| formula | space group | functional | remark | mixing enthalpy with respect to Cm Cd$_3$Zn$_3$Se$_2$Te$_4$ and Cm Cd$_3$Zn$_3$O$_2$Te$_4$ [meV per atom] |
|---|---|---|---|---|
| Cd$_3$Zn$_3$SeOTe$_4$ | Cm | r2SCAN+D3(BJ) | doubtful: it includes the strain energy of another functional's geometry | 35.31 |